RuZrCa2O6 (space group C2/m, monoclinic) was studied in DFT (PBE), where its mean distance from the Ca site to its 12 nearest neighbours equals 2.832 Å.